With r2SCAN, we obtain for brittle cleavage parallel to the (100) crystallographic plane of TiN (titanium nitride) (Fm3̄m) (cleavage across an interplanar gap of 2.12 Å, exposing Ti and N atoms on each side) a traction (at a rigid opening of 1.05 Å) of 15.3 GPa, a traction (at a rigid opening of 1.4 Å) of 7.99 GPa, a traction (at a rigid opening of 1.9 Å) of 3.45 GPa, a traction (at a rigid opening of 2.6 Å) of 1.63 GPa and a traction (at a rigid opening of 3.6 Å) of 0.74 GPa.